Calculated properties

DFT (r2SCAN) gives an O atom (neighbours Zn at 1.91 Å (which has 4 O), Zn at 1.95 Å (3 O), Zn at 2.05 Å (4 O), In at 2.23 Å (5 O); 2.68 Å from the defect) at an O vacancy (charge 0; the missing O was bonded to 2 In, 1 Ga and 1 Zn; nearest metals Ga at 1.6 Å, In at 1.9 Å, Zn at 2.0 Å, In at 2.3 Å and In at 3.6 Å) in amorphous InGaZnO4 (cooled at 270 K/ps) (remark: such values missed their lab check; a learned potential made the glass) an oxygen-17 quadrupolar coupling C_Q of 2.58 MHz and a quadrupole asymmetry parameter η of 0.31.